Relaxed structures from a DFT study of the ligand transfer F* + AlCl(CH3)2 → CH3* + AlFCl(CH3), which hands CH3 to a top Zr atom (originally bonded to 6 F) on β-ZrF4(-111)

They can include metastable forms and reference structures, such as a clean host or a free molecule. Learned potentials proposed many of the starting structures, and made any amorphous part.

A slab (AlC2ClF108H6Zr27), relaxed in r2SCAN+rVV10 with the first 40 atoms held:
145
Lattice="12.5928 0 0 -5.6259 14.2797 0 0 0 27.5" pbc="T T F"
F 6.562 5.092 6
F 6.148 13.282 6.017
F -0.37 8.184 6.238
F 1.135 10.67 6.421
F 6.27 8.835 6.526
F -0.159 4.394 6.559
F 0.443 13.901 6.705
F 3.51 0.959 6.776
F 0.489 1.557 6.794
F 4.364 11.042 6.801
F -3.847 11.376 6.829
F 8.179 2.036 6.931
F 2.119 6.652 6.933
F -2.265 6.295 7.135
F 5.268 2.695 7.272
Zr 12.093 0.12 7.498
Zr 0.02 9.569 7.461
F -1.667 10.677 7.642
F 10.385 1.208 7.726
Zr 5.885 4.556 7.659
F 4.163 5.598 7.713
Zr 5.387 9.849 7.846
Zr 4.942 0.502 7.925
Zr -1.109 5.087 8.024
F 9.955 3.728 8.215
F 3.912 8.376 8.154
F -2.123 13.208 8.306
F -4.617 13.315 8.34
F 6.993 10.913 8.529
F 7.528 3.866 8.616
F 1.436 8.527 8.563
Zr -3.421 11.593 8.655
F 5.202 13.104 8.728
Zr 8.681 2.07 8.759
F 0.542 6.084 8.799
Zr 2.582 6.747 8.757
F -1.248 8.412 8.835
F 6.688 1.378 8.873
F 6.454 6.139 8.859
F 0.396 10.797 9.154
F 6.285 8.602 9.339
F -0.279 3.615 9.37
F -3.406 9.604 9.392
F 8.809 0.095 9.462
F -0.179 0.94 9.479
F 4.411 10.831 9.539
F 0.056 13.41 9.464
F 4.045 1.547 9.575
F 5.014 3.979 9.564
F 2.646 4.786 9.689
F -1.954 6.079 9.761
F 4.339 6.816 10.074
F 8.297 7.267 10.139
F 10.353 2.155 10.176
F -1.768 11.541 10.172
F 2.154 12.128 10.167
F 1.727 2.477 10.347
Zr -2.406 8.004 10.423
Zr 4.069 12.691 10.38
F -4.28 12.04 10.616
Zr 3.61 3.154 10.747
Zr 6.262 7.141 10.707
F 7.94 2.633 10.805
F 1.848 7.295 10.801
Zr 0.134 11.911 10.837
Zr -0.317 2.306 10.956
F 5.949 12.772 11.123
F 6.812 5.158 11.212
F -0.49 7.939 11.156
F 0.799 9.958 11.443
F 5.589 2.802 11.646
F 5.619 8.952 11.617
F -0.882 4.232 11.714
F -2.578 9.369 11.839
F -0.518 13.81 11.837
F 0.297 0.488 11.88
F 3.737 14.072 11.894
F 4.001 11.315 11.993
F 9.216 4.316 12.132
F -2.557 6.716 12.133
F 3.438 1.719 12.189
F 3.54 4.585 12.152
F 3.112 8.929 12.206
F -3.117 13.624 12.312
F 5.071 6.6 12.405
F 7.45 7.394 12.417
F 10.882 1.932 12.52
Zr 7.282 3.62 12.478
Zr 1.067 8.191 12.549
F -1.015 11.445 12.532
F 1.433 12.221 12.473
Zr 7.55 12.765 12.518
F 0.933 2.813 12.628
F -0.123 6.464 13.05
F 6.286 11.122 13.099
F -3.769 11.187 13.103
F 2.392 6.602 13.221
Zr -1.763 5.165 13.315
Zr 4.708 9.736 13.275
F 8.16 2.013 13.411
Zr 4.093 0.055 13.516
F -0.738 8.926 13.513
F 5.576 13.563 13.591
F 5.531 4.227 13.653
F 7.759 5.186 13.841
F 1.606 9.858 13.825
Zr 9.908 0.728 13.872
Zr 4.077 5.737 13.972
Zr -2.108 10.411 14.017
F 9.093 8.755 14.136
F 5.084 1.54 14.211
F 6.422 8.877 14.25
F 4.083 8.087 14.287
F -4.722 13.27 14.317
F 2.89 13.518 14.279
F 10.124 3.697 14.37
F -0.083 4.375 14.426
F 0.245 13.428 14.364
F 2.479 1.17 14.51
F 2.785 4.072 14.455
Zr 7.776 7.234 14.512
F 3.682 10.981 14.509
Zr 1.58 11.827 14.545
F -2.142 12.664 14.481
F 9.776 6.368 14.629
F -0.467 1.581 14.674
Zr 1.147 2.726 14.729
F 5.854 6.403 14.871
F -0.255 11.006 14.952
Cl 0.869 7.624 15.581
F 9.707 1.124 15.69
F -2.603 10.394 15.827
F 3.473 6.062 15.872
F 7.845 7.421 16.373
F 1.911 11.964 16.387
F 1.257 2.936 16.593
H 3.507 9.563 16.658
Al 2.523 7.198 17.024
H 4.753 8.427 17.171
C 3.706 8.716 17.317
H 1.29 5.175 18.022
H 3.626 9.091 18.341
C 1.871 6.013 18.414
H 2.694 5.593 18.999
H 1.228 6.551 19.116

A slab (AlC2ClF108H6Zr27), relaxed in r2SCAN+rVV10 with the first 40 atoms held:
145
Lattice="12.5928 0 0 -5.6259 14.2797 0 0 0 27.5" pbc="T T F"
F 6.562 5.092 6
F 6.148 13.282 6.017
F -0.37 8.184 6.238
F 1.135 10.67 6.421
F 6.27 8.835 6.526
F -0.159 4.394 6.559
F 0.443 13.901 6.705
F 3.51 0.959 6.776
F 0.489 1.557 6.794
F 4.364 11.042 6.801
F -3.847 11.376 6.829
F 8.179 2.036 6.931
F 2.119 6.652 6.933
F -2.265 6.295 7.135
F 5.268 2.695 7.272
Zr 12.093 0.12 7.498
Zr 0.02 9.569 7.461
F -1.667 10.677 7.642
F 10.385 1.208 7.726
Zr 5.885 4.556 7.659
F 4.163 5.598 7.713
Zr 5.387 9.849 7.846
Zr 4.942 0.502 7.925
Zr -1.109 5.087 8.024
F 9.955 3.728 8.215
F 3.912 8.376 8.154
F -2.123 13.208 8.306
F -4.617 13.315 8.34
F 6.993 10.913 8.529
F 7.528 3.866 8.616
F 1.436 8.527 8.563
Zr -3.421 11.593 8.655
F 5.202 13.104 8.728
Zr 8.681 2.07 8.759
F 0.542 6.084 8.799
Zr 2.582 6.747 8.757
F -1.248 8.412 8.835
F 6.688 1.378 8.873
F 6.454 6.139 8.859
F 0.396 10.797 9.154
F 6.289 8.584 9.327
F -0.261 3.621 9.356
F -3.411 9.602 9.396
F 8.814 0.095 9.482
F -0.143 0.951 9.461
F 4.386 10.826 9.526
F 0.053 13.416 9.462
F 4.049 1.578 9.575
F 5.043 3.987 9.596
F 2.664 4.787 9.667
F -1.946 6.069 9.761
F 4.33 6.814 10.071
F 8.302 7.232 10.111
F 10.369 2.156 10.154
F -1.763 11.55 10.177
F 2.145 12.141 10.171
F 1.747 2.519 10.395
Zr -2.429 7.988 10.41
Zr 4.075 12.679 10.366
F -4.27 12.024 10.605
Zr 6.253 7.127 10.723
F 7.916 2.689 10.802
Zr 3.645 3.185 10.791
F 1.858 7.257 10.813
Zr 0.131 11.926 10.832
Zr -0.298 2.316 10.931
F -0.492 7.875 11.145
F 5.961 12.731 11.091
F 6.786 5.162 11.275
F 0.774 9.959 11.44
F 5.574 9.007 11.555
F 5.598 2.798 11.727
F -0.848 4.253 11.719
F -2.505 9.366 11.821
F -0.491 13.807 11.845
F 0.289 0.451 11.85
F 3.81 14.062 11.901
F 3.995 11.328 11.982
F 9.236 4.271 12.146
F -2.569 6.705 12.127
F 3.446 1.707 12.199
F 3.421 4.639 12.158
F 3.083 8.947 12.186
F -3.11 13.604 12.297
F 5.036 6.721 12.423
F 7.459 7.57 12.361
F 10.899 1.918 12.463
Zr 1.053 8.194 12.484
F -0.996 11.453 12.543
F 1.461 12.167 12.484
Zr 7.557 12.744 12.493
Zr 7.3 3.6 12.59
F 0.863 2.74 12.659
F 6.294 11.12 13.072
F -3.747 11.171 13.078
F 8.298 1.814 13.154
F -0.157 6.512 13.187
Zr 4.712 9.728 13.239
Zr -1.787 5.154 13.319
F 2.28 6.739 13.409
Zr 4.079 0.036 13.516
F 5.449 4.357 13.572
F 7.766 5.392 13.639
F -0.714 8.908 13.568
F 5.587 13.513 13.568
Zr 9.968 0.716 13.799
F 1.585 9.711 13.929
Zr 4.043 5.795 14.041
Zr -2.094 10.408 14.013
F -3.455 8.773 14.106
F 6.429 8.937 14.242
F 4.955 1.515 14.317
F 10.103 3.639 14.339
F 4.074 8.172 14.342
F -4.727 13.224 14.305
F 0.279 13.418 14.346
F 2.961 13.521 14.302
F 2.639 4.002 14.446
F 2.386 1.114 14.488
F -0.136 4.341 14.452
Zr 7.765 7.292 14.483
F 3.649 10.978 14.472
Zr 1.601 11.801 14.541
F -2.137 12.649 14.492
F 9.792 6.35 14.644
F 11.96 1.527 14.661
Zr 1.092 2.681 14.743
F 5.888 6.484 14.854
F -0.229 11.005 14.962
Cl 7.183 3.221 15.37
F 9.537 1.243 15.695
F -2.574 10.385 15.829
F 3.579 5.913 15.856
F 7.922 7.483 16.339
F 1.936 11.994 16.378
F 1.074 2.772 16.62
Al 8.531 2.236 16.897
H 10.085 4.271 16.939
H 6.887 0.298 17.107
C 9.768 3.517 17.663
C 7.436 0.926 17.813
H 10.671 3.021 18.033
H 8.024 0.259 18.449
H 6.694 1.408 18.456
H 9.33 4.048 18.512

A slab (AlC2ClF108H6Zr27), relaxed in r2SCAN+rVV10 with the first 40 atoms held:
145
Lattice="12.5928 0 0 -5.6259 14.2797 0 0 0 27.5" pbc="T T F"
F 6.562 5.092 6
F 6.148 13.282 6.017
F -0.37 8.184 6.238
F 1.135 10.67 6.421
F 6.27 8.835 6.526
F -0.159 4.394 6.559
F 0.443 13.901 6.705
F 3.51 0.959 6.776
F 0.489 1.557 6.794
F 4.364 11.042 6.801
F -3.847 11.376 6.829
F 8.179 2.036 6.931
F 2.119 6.652 6.933
F -2.265 6.295 7.135
F 5.268 2.695 7.272
Zr 12.093 0.12 7.498
Zr 0.02 9.569 7.461
F -1.667 10.677 7.642
F 10.385 1.208 7.726
Zr 5.885 4.556 7.659
F 4.163 5.598 7.713
Zr 5.387 9.849 7.846
Zr 4.942 0.502 7.925
Zr -1.109 5.087 8.024
F 9.955 3.728 8.215
F 3.912 8.376 8.154
F -2.123 13.208 8.306
F -4.617 13.315 8.34
F 6.993 10.913 8.529
F 7.528 3.866 8.616
F 1.436 8.527 8.563
Zr -3.421 11.593 8.655
F 5.202 13.104 8.728
Zr 8.681 2.07 8.759
F 0.542 6.084 8.799
Zr 2.582 6.747 8.757
F -1.248 8.412 8.835
F 6.688 1.378 8.873
F 6.454 6.139 8.859
F 0.396 10.797 9.154
F 8.803 0.095 9.447
F -0.286 3.63 9.384
F 6.251 8.592 9.359
F -3.4 9.606 9.406
F -0.163 0.957 9.474
F 4.398 10.837 9.528
F 0.049 13.417 9.466
F 4.019 1.554 9.565
F 5.007 3.986 9.562
F 2.651 4.793 9.705
F -1.971 6.076 9.758
F 4.322 6.803 10.088
F 10.355 2.151 10.166
F 8.283 7.288 10.165
F -1.766 11.545 10.171
F 2.143 12.145 10.173
F 1.72 2.507 10.396
Zr -2.409 7.994 10.423
Zr 4.068 12.702 10.376
F -4.275 12.04 10.61
Zr 6.223 7.129 10.74
F 7.963 2.639 10.791
Zr 3.622 3.154 10.761
F 1.876 7.272 10.804
Zr 0.132 11.917 10.834
Zr -0.331 2.311 10.963
F 5.955 12.775 11.112
F 6.779 5.156 11.203
F -0.475 7.878 11.161
F 0.802 9.944 11.443
F 5.605 2.772 11.606
F 5.626 8.938 11.645
F -0.865 4.261 11.734
F -2.521 9.369 11.844
F -0.504 13.795 11.845
F 0.283 0.485 11.875
F 3.73 14.084 11.881
F 4.002 11.349 11.969
F 9.21 4.36 12.124
F -2.524 6.727 12.147
F 3.449 1.714 12.197
F 3.483 4.552 12.212
F 3.13 8.952 12.204
F -3.11 13.626 12.301
F 7.434 7.349 12.418
F 10.852 1.941 12.507
Zr 7.298 3.622 12.462
F 4.982 6.584 12.483
Zr 1.109 8.188 12.503
F -1.008 11.428 12.527
F 1.433 12.156 12.485
Zr 7.556 12.773 12.507
F 0.868 2.771 12.669
F -3.759 11.184 13.093
F 6.308 11.166 13.116
F -0.075 6.498 13.207
Zr -1.761 5.171 13.339
Zr 4.718 9.797 13.281
F 8.147 2.011 13.393
F 2.435 6.747 13.373
Zr 4.093 0.043 13.524
F 5.571 4.187 13.559
F -0.704 8.885 13.566
F 5.543 13.555 13.591
Zr 9.889 0.73 13.882
F 7.731 5.197 13.863
F 1.597 9.712 13.933
Zr -2.102 10.38 13.994
Zr 4.066 5.571 14.09
F 9.112 8.727 14.109
F 5.064 1.527 14.235
F 6.488 8.903 14.214
F 10.075 3.697 14.349
F -4.729 13.298 14.303
F 2.833 13.558 14.266
F 2.563 4.089 14.441
F 3.626 11.119 14.445
F 0.235 13.408 14.356
F 2.455 1.163 14.511
F -0.147 4.335 14.491
Zr 7.751 7.242 14.512
F 4.057 8.514 14.542
F -2.149 12.65 14.478
F 9.778 6.361 14.641
Zr 1.582 11.808 14.553
F -0.58 1.532 14.676
Zr 1.063 2.649 14.76
F 5.777 6.515 14.827
F -0.254 10.984 14.944
F 9.638 1.131 15.695
F 3.154 6.397 15.751
F -2.598 10.359 15.807
Cl 4.781 4.219 16.325
F 7.859 7.391 16.376
F 1.873 11.987 16.399
F 1.152 2.786 16.631
H 5.534 7.67 17.326
Al 3.676 5.892 17.442
H 1.191 5.451 17.874
C 4.896 7.242 18.101
C 2.125 5.235 18.402
H 2.143 4.157 18.568
H 4.337 8.065 18.556
H 5.56 6.85 18.876
H 2.054 5.717 19.381

A slab (AlC2ClF108H6Zr27), relaxed in r2SCAN+rVV10 with the first 40 atoms held:
145
Lattice="12.5928 0 0 -5.6259 14.2797 0 0 0 27.5" pbc="T T F"
F 6.562 5.092 6
F 6.148 13.282 6.017
F -0.37 8.184 6.238
F 1.135 10.67 6.421
F 6.27 8.835 6.526
F -0.159 4.394 6.559
F 0.443 13.901 6.705
F 3.51 0.959 6.776
F 0.489 1.557 6.794
F 4.364 11.042 6.801
F -3.847 11.376 6.829
F 8.179 2.036 6.931
F 2.119 6.652 6.933
F -2.265 6.295 7.135
F 5.268 2.695 7.272
Zr 12.093 0.12 7.498
Zr 0.02 9.569 7.461
F -1.667 10.677 7.642
F 10.385 1.208 7.726
Zr 5.885 4.556 7.659
F 4.163 5.598 7.713
Zr 5.387 9.849 7.846
Zr 4.942 0.502 7.925
Zr -1.109 5.087 8.024
F 9.955 3.728 8.215
F 3.912 8.376 8.154
F -2.123 13.208 8.306
F -4.617 13.315 8.34
F 6.993 10.913 8.529
F 7.528 3.866 8.616
F 1.436 8.527 8.563
Zr -3.421 11.593 8.655
F 5.202 13.104 8.728
Zr 8.681 2.07 8.759
F 0.542 6.084 8.799
Zr 2.582 6.747 8.757
F -1.248 8.412 8.835
F 6.688 1.378 8.873
F 6.454 6.139 8.859
F 0.396 10.797 9.154
F 6.261 8.589 9.342
F -0.288 3.628 9.386
F -3.408 9.621 9.409
F 8.809 0.095 9.478
F -0.171 0.976 9.467
F 4.395 10.83 9.53
F 0.06 13.406 9.456
F 4.013 1.556 9.554
F 5.011 3.98 9.558
F 2.649 4.789 9.668
F -1.967 6.088 9.755
F 4.326 6.812 10.08
F 8.288 7.287 10.149
F 10.348 2.163 10.163
F -1.77 11.549 10.167
F 2.152 12.133 10.184
F 1.714 2.529 10.43
Zr -2.414 7.998 10.426
Zr 4.074 12.694 10.389
Zr 6.236 7.132 10.733
F -4.257 12.057 10.671
F 7.937 2.658 10.773
Zr 3.622 3.159 10.757
F 1.868 7.256 10.815
Zr 0.136 11.916 10.833
Zr -0.339 2.319 10.984
F 6.011 12.674 11.048
F -0.481 7.907 11.15
F 6.771 5.165 11.238
F 0.797 9.955 11.451
F 5.594 2.814 11.634
F 5.661 8.985 11.618
F -0.869 4.262 11.709
F 0.346 0.455 11.804
F -2.546 9.393 11.844
F -0.513 13.782 11.821
F 3.791 14.026 11.915
F 4.028 11.323 11.991
F 9.218 4.342 12.103
F 3.497 4.612 12.134
F -2.525 6.74 12.132
F 3.481 1.685 12.168
F 3.131 8.933 12.193
F 7.457 7.384 12.415
F -3.166 13.632 12.438
F 10.821 1.895 12.492
Zr 7.31 3.6 12.483
F 5.013 6.671 12.451
Zr 1.092 8.183 12.496
F -1.028 11.444 12.526
F 1.435 12.149 12.493
Zr 7.528 12.771 12.469
F 0.832 2.73 12.721
F -0.09 6.536 13.19
F -3.783 11.246 13.168
F 6.315 11.172 13.154
F 8.186 1.968 13.303
Zr -1.758 5.159 13.328
Zr 4.73 9.731 13.279
F 2.373 6.727 13.409
F 5.762 13.613 13.392
Zr 4.163 0.079 13.532
F -0.718 8.9 13.56
F 5.543 4.19 13.663
F 7.76 5.182 13.839
F 1.601 9.684 13.936
Zr 9.963 0.713 13.985
Zr 4.051 5.63 14.029
Zr -2.096 10.386 13.991
F 9.099 8.771 14.116
F 5.232 1.534 14.158
F 6.469 8.897 14.225
F 2.943 13.486 14.288
F 10.022 3.775 14.383
F 2.737 3.908 14.378
F -0.156 4.32 14.374
F 4.072 8.312 14.444
F 0.302 13.405 14.365
F 2.625 1.171 14.51
Zr 7.769 7.225 14.505
F 3.647 11.004 14.483
F -2.097 12.7 14.522
F -4.718 13.258 14.542
F 9.781 6.401 14.622
Zr 1.617 11.784 14.554
F 11.855 1.631 14.663
F 5.859 6.436 14.827
Zr 1.096 2.614 14.859
F -0.235 10.986 14.927
F 9.312 1.487 15.566
F 3.556 5.866 15.826
F -2.574 10.389 15.813
Al -5.101 13.573 16.24
F 0.959 0.99 16.32
Cl 5.327 13.437 16.266
F 7.868 7.454 16.365
F 1.885 11.965 16.403
H 1.248 4.808 16.616
C 1.123 3.733 16.733
H 1.947 3.339 17.341
H 0.184 3.526 17.261
H -3.065 12.589 17.387
H -4.404 11.46 17.461
C -4.146 12.519 17.521
H -4.378 12.855 18.536

A slab (AlC2ClF108H6Zr27), relaxed in r2SCAN+rVV10 with the first 40 atoms held:
145
Lattice="12.5928 0 0 -5.6259 14.2797 0 0 0 27.5" pbc="T T F"
F 6.562 5.092 6
F 6.148 13.282 6.017
F -0.37 8.184 6.238
F 1.135 10.67 6.421
F 6.27 8.835 6.526
F -0.159 4.394 6.559
F 0.443 13.901 6.705
F 3.51 0.959 6.776
F 0.489 1.557 6.794
F 4.364 11.042 6.801
F -3.847 11.376 6.829
F 8.179 2.036 6.931
F 2.119 6.652 6.933
F -2.265 6.295 7.135
F 5.268 2.695 7.272
Zr 12.093 0.12 7.498
Zr 0.02 9.569 7.461
F -1.667 10.677 7.642
F 10.385 1.208 7.726
Zr 5.885 4.556 7.659
F 4.163 5.598 7.713
Zr 5.387 9.849 7.846
Zr 4.942 0.502 7.925
Zr -1.109 5.087 8.024
F 9.955 3.728 8.215
F 3.912 8.376 8.154
F -2.123 13.208 8.306
F -4.617 13.315 8.34
F 6.993 10.913 8.529
F 7.528 3.866 8.616
F 1.436 8.527 8.563
Zr -3.421 11.593 8.655
F 5.202 13.104 8.728
Zr 8.681 2.07 8.759
F 0.542 6.084 8.799
Zr 2.582 6.747 8.757
F -1.248 8.412 8.835
F 6.688 1.378 8.873
F 6.454 6.139 8.859
F 0.396 10.797 9.154
F 6.259 8.59 9.339
F -0.264 3.614 9.358
F -3.412 9.622 9.406
F 8.811 0.093 9.477
F -0.165 0.943 9.492
F 4.408 10.832 9.536
F 0.059 13.411 9.462
F 4.025 1.558 9.555
F 5.007 3.985 9.555
F 2.64 4.782 9.663
F -1.967 6.087 9.752
F 10.359 2.168 10.132
F 4.325 6.811 10.077
F 8.284 7.287 10.146
F -1.778 11.553 10.157
F 2.158 12.134 10.171
F 1.723 2.496 10.404
Zr -2.417 7.998 10.425
Zr 4.075 12.69 10.386
Zr 6.234 7.137 10.733
F -4.283 12.073 10.698
F 7.94 2.632 10.797
Zr 3.618 3.163 10.754
F 1.862 7.246 10.809
Zr 0.139 11.91 10.829
Zr -0.323 2.331 10.966
F -0.484 7.929 11.142
F 5.985 12.716 11.113
F 6.763 5.161 11.232
F 0.85 9.949 11.428
F 5.59 2.817 11.62
F 5.684 8.998 11.618
F -0.879 4.278 11.671
F -2.562 9.382 11.846
F -0.551 13.757 11.829
F 0.266 0.462 11.896
F 3.807 14.064 11.901
F 4.015 11.324 11.992
F 9.198 4.344 12.09
F 3.501 4.623 12.121
F -2.53 6.733 12.124
F 3.48 1.691 12.168
F 3.155 8.91 12.177
F 10.805 1.971 12.44
F 5.012 6.681 12.443
F 7.455 7.366 12.415
F -3.186 13.66 12.436
Zr 7.286 3.61 12.482
Zr 1.09 8.186 12.489
F -0.994 11.371 12.485
F 1.435 12.174 12.479
Zr 7.528 12.773 12.517
F 0.848 2.766 12.687
F -0.107 6.521 13.158
F -3.797 11.232 13.174
F 6.302 11.18 13.171
Zr -1.773 5.141 13.31
Zr 4.724 9.718 13.279
F 8.175 1.986 13.367
F 2.354 6.725 13.408
Zr 4.158 0.087 13.54
F 5.533 4.2 13.649
F -0.699 8.892 13.554
F 5.676 13.586 13.583
F 7.757 5.168 13.845
Zr 9.944 0.772 13.885
F 1.63 9.695 13.908
Zr 4.042 5.651 14.03
Zr -2.084 10.382 13.992
F 5.282 1.537 14.09
F 9.095 8.755 14.107
F 6.463 8.892 14.223
F 10.015 3.708 14.345
F 2.965 13.487 14.258
F 2.739 3.924 14.363
F -0.181 4.319 14.35
F 4.071 8.275 14.43
F -2.066 12.617 14.414
F 0.303 13.416 14.375
F 2.652 1.186 14.519
Zr 7.771 7.222 14.509
F 3.674 10.997 14.494
Zr 1.634 11.803 14.547
F 11.856 1.625 14.589
F 9.781 6.37 14.616
F -4.676 13.297 14.553
Zr 1.09 2.63 14.843
F 5.862 6.432 14.823
F -0.202 10.982 14.907
F 9.526 1.191 15.667
F 3.557 5.872 15.829
F -2.511 10.302 15.815
H 5.592 12.22 16.133
F 0.924 1.08 16.297
Al -4.866 13.598 16.324
F 7.874 7.431 16.367
F 1.918 11.975 16.391
H 1.228 4.862 16.553
C 1.099 3.789 16.691
C 5.973 12.974 16.829
H 5.232 13.775 16.875
H 0.152 3.594 17.208
H 1.912 3.403 17.318
Cl -3.115 13.018 17.329
H 5.993 12.508 17.817

A slab (CF107H3Zr27), relaxed in r2SCAN+rVV10 with the first 40 atoms held:
138
Lattice="12.5928 0 0 -5.6259 14.2797 0 0 0 27.5" pbc="T T F"
F 6.562 5.092 6
F 6.148 13.282 6.017
F -0.37 8.184 6.238
F 1.135 10.67 6.421
F 6.27 8.835 6.526
F -0.159 4.394 6.559
F 0.443 13.901 6.705
F 3.51 0.959 6.776
F 0.489 1.557 6.794
F 4.364 11.042 6.801
F -3.847 11.376 6.829
F 8.179 2.036 6.931
F 2.119 6.652 6.933
F -2.265 6.295 7.135
F 5.268 2.695 7.272
Zr 12.093 0.12 7.498
Zr 0.02 9.569 7.461
F -1.667 10.677 7.642
F 10.385 1.208 7.726
Zr 5.885 4.556 7.659
F 4.163 5.598 7.713
Zr 5.387 9.849 7.846
Zr 4.942 0.502 7.925
Zr -1.109 5.087 8.024
F 9.955 3.728 8.215
F 3.912 8.376 8.154
F -2.123 13.208 8.306
F -4.617 13.315 8.34
F 6.993 10.913 8.529
F 7.528 3.866 8.616
F 1.436 8.527 8.563
Zr -3.421 11.593 8.655
F 5.202 13.104 8.728
Zr 8.681 2.07 8.759
F 0.542 6.084 8.799
Zr 2.582 6.747 8.757
F -1.248 8.412 8.835
F 6.688 1.378 8.873
F 6.454 6.139 8.859
F 0.396 10.797 9.154
F -0.263 3.609 9.35
F 6.277 8.59 9.329
F -3.405 9.607 9.404
F 8.812 0.096 9.463
F -0.189 0.928 9.49
F 4.405 10.835 9.537
F 0.058 13.411 9.459
F 4.064 1.545 9.594
F 5.003 3.979 9.566
F 2.635 4.785 9.678
F -1.964 6.077 9.751
F 4.333 6.813 10.072
F 8.293 7.268 10.135
F 10.35 2.168 10.173
F -1.762 11.548 10.172
F 2.153 12.141 10.18
F 1.742 2.453 10.324
Zr -2.414 7.992 10.418
Zr 4.079 12.696 10.382
F -4.272 12.052 10.616
Zr 6.248 7.139 10.718
F 7.929 2.634 10.807
Zr 3.604 3.162 10.765
F 1.875 7.262 10.807
Zr 0.137 11.922 10.831
Zr -0.311 2.322 10.946
F -0.477 7.889 11.137
F 5.961 12.805 11.117
F 6.786 5.162 11.227
F 0.8 9.952 11.439
F 5.658 8.989 11.595
F 5.579 2.804 11.655
F -0.909 4.274 11.667
F -2.517 9.371 11.833
F -0.478 13.805 11.843
F 0.329 0.511 11.9
F 3.731 14.079 11.895
F 4.023 11.333 11.989
F 9.208 4.313 12.132
F 3.523 4.636 12.126
F -2.534 6.713 12.127
F 3.431 1.732 12.23
F 3.13 8.947 12.186
F -3.088 13.625 12.323
F 5.05 6.68 12.424
F 7.469 7.389 12.405
F 10.887 1.943 12.516
Zr 7.278 3.62 12.487
Zr 1.079 8.191 12.485
F -1.001 11.442 12.528
F 1.448 12.141 12.491
Zr -5.03 12.781 12.516
F 0.911 2.898 12.564
F 6.304 11.149 13.103
F -3.752 11.189 13.087
F -0.116 6.53 13.178
Zr -1.75 5.143 13.317
Zr 4.741 9.733 13.261
F 8.161 2.006 13.411
F 2.339 6.722 13.387
Zr 4.125 0.04 13.528
F -0.708 8.906 13.552
F 5.586 13.567 13.577
F 5.542 4.232 13.657
F 7.775 5.18 13.849
Zr 9.91 0.725 13.862
F 1.606 9.679 13.935
Zr 4.07 5.733 14.03
Zr -2.098 10.397 13.998
F 9.124 8.752 14.104
F 5.131 1.517 14.214
F 6.473 8.899 14.218
F -4.707 13.264 14.322
F 2.903 13.497 14.278
F 10.105 3.694 14.377
F 2.789 3.987 14.382
F -0.096 4.347 14.366
F 4.106 8.196 14.357
F 0.276 13.392 14.362
Zr 7.794 7.231 14.5
F 3.658 10.973 14.486
Zr 1.608 11.779 14.55
F -2.117 12.646 14.488
F 2.537 1.118 14.594
F -0.444 1.542 14.648
F 9.799 6.364 14.625
Zr 1.184 2.672 14.7
F 5.895 6.442 14.845
F -0.227 10.978 14.944
F 9.726 1.11 15.686
F 3.561 5.926 15.831
F -2.574 10.37 15.816
F 7.904 7.454 16.357
F 1.91 11.964 16.393
C 1.058 3.239 16.801
H 1.518 4.206 17.019
H 0.024 3.248 17.158
H 1.602 2.467 17.367
